Computed values

[HSEsol] Ag₂ZnO₂ (space group I4/mmm): calculated Eg^dir = 2.19 eV, density = 5.14 g/cc, formation energy with respect to competing phases = 92 meV per atom
[HSE] GeTa₂O₆ (space group C2/c): calculated Eg^dir = 3.41 eV, calculated E_gap with SO coupling = 3.34 eV
[HSE] Li₂ThP₂ (space group P3̄m1): calculated Eg^dir = 1.95 eV, calculated E_gap with SO coupling = 1.64 eV
[HSE] LiBe2AlGe4S8Cl8 (space group C2): calculated Eg^dir = 3.67 eV
[HSE] LiTaO₂ (space group P6₃/mmc): calculated Eg^dir = 2.71 eV
[HSE] Ac₂CuSbSe₅ (space group Pnma): calculated Eg^dir = 1.40 eV
[HSE] BaTiF₆ (space group R3̄m): calculated Eg^dir = 6.84 eV
[HSE] MgAl2Nb4O10 (space group Pnnm): calculated Eg^dir = 2.12 eV